Formula	Symmetry	Theory	Energy of formation [eV per atom]	expt.
LaP7	P21/c, #14	HSE06	-0.5	-
Y3Pd2Ag3	Cmcm	r²SCAN+rVV10	-0.5	-
Ru5Si3Zr2	R-3m, #166	r²SCAN	-0.8	-
Hf3Pd3Al2	P63/mcm	r²SCAN	-0.8	-
N3TaTh	Pnma, #62	HSE06	-1.6	-
N2Tm3	P-3m1, #164	r²SCAN+D4	-1.7	-
Fe3Pt3V2	Pmmm, #47	r²SCAN	-0.4	-
As3Hf2KO12	R-3c, #167	r²SCAN	-2.3	-
CuLa3S7Si	P63, #173	r²SCAN	-1.9	-
Mg2OSc6	Fm-3m, #225	r²SCAN	-0.7	-
Si5V6	Ibam, #72	PBEsol	-0.6	formation enthalpy = -542 kJ/mol (298 K, Knudsen effusion mass spectrometry)
MgAl2GeN4	I-42m	r²SCAN	-1.1	-
F2Mg3Nb4O12	R-3m, #166	r²SCAN	-2.9	-
SeSi2	Pmmn, #59	r²SCAN+D4	-0.1	-
Bi4InPd15	P4/mmm, #123	r²SCAN	-0.3	-
C3GaV4	P63/mmc, #194	PBEsol	-0.6	-
Cu8Ge4Mg4NTe15	Cm, #8	HSEsol	-0.3	-
BSeTa	R-3m, #166	r²SCAN+rVV10	-0.9	-
Al24AsO48Se3Sr16	F-43m, #216	r²SCAN	-3.2	-
PdTe4	Pmna, #53	rev-vdW-DF2	-0.1	-
Zn2GeO4 (zinc germanate)	P4122, #91	HSE06	-1.6	-
AlTa8	I4/mmm, #139	PBEsol	0.0	-
InTaSe2	P-6m2	r²SCAN	-0.7	-
Al2Au2Th	P4/nmm, #129	r²SCAN	-0.8	-
Cd4Hg7	P-6m2, #187	r²SCAN+rVV10	0.0	-
LaO2Y	R-3m, #166	r²SCAN	-3.1	-
GeLuPt2	Cmcm, #63	r²SCAN	-1.1	-
O2Te4V3	C2/m, #12	r²SCAN+rVV10	-1.1	-
Mg3Pd4In2	P-3m1	r²SCAN+rVV10	-0.6	-
InNd5Te4	I4/m, #87	r²SCAN+rVV10	-1.5	-
AsPSiZn	I212121, #24	r²SCANh	-0.4	-
BaCu2O2	I41/amd	rev-vdW-DF2	-1.5	-